Sr₂Pd₂Sb [No. 15]
functional: r²SCAN+rVV10
central 80% width of the occupied Pd d PDOS: 2.25 eV

tetragonal PdBi₂
functional: r2SCAN
central 80% width of the occupied Pd d PDOS: 2.78 eV